First-principles data

CHCHCHCHCH adsorbed on Rh(111) already carrying 9.9 O adatoms per square nanometre, 1.01 nm² of surface per periodic cell
functional: r2SCAN+rVV10//rev-vdW-DF2
remark: the same calculation in rev-vdW-DF2 missed its lab check on clean surfaces; the layer rearranges into a higher form than its reference, and a lower one may exist; the search may have missed a lower arrangement of the layer; the slab's lower magnetic state isn't used
E$_f$ (vs. CH$_4$(g), H$_2$(g)): 6.71 eV
E$_{ads}$ − E$_{ads}$(clean surface), positive if weaker: 2.38 eV